First-principles data

When rhombohedral Ag3Cl8Cu in R-3m is calculated with r2SCAN, the density is 4.359 g/cm³, the mean distance to the nearest neighbour is 2.434 Å, the lattice constant a is 8.897 Å, the lattice constant c is 11.18 Å and the mean distance from the Cl site to its first shell of neighbours is 2.483 Å.
We ran LDA on cubic AgBaBiSr in F-43m and found that its onset of strong absorption (10 per μm) is 0.525 eV, its reflectance at 589 nm is 52.99 %, its refractive index at 589 nm is 3.964, its extinction coefficient at 589 nm is 3.015, its refractive index at 193 nm is 0.949 and its extinction coefficient at 193 nm is 1.391.
We ran r2SCAN on orthorhombic GaLaO3 in Imma and found that its elastic Debye temperature is 446.5 K.
We ran PBEsol on orthorhombic Co5MnTl6 in Cmmm and found that its density of states within about 0.4 eV of the Fermi level is 0.986 states/eV per atom, its spin polarisation near the Fermi level is -40.48 % and its largest spin moment on one atom is 3.565 μB.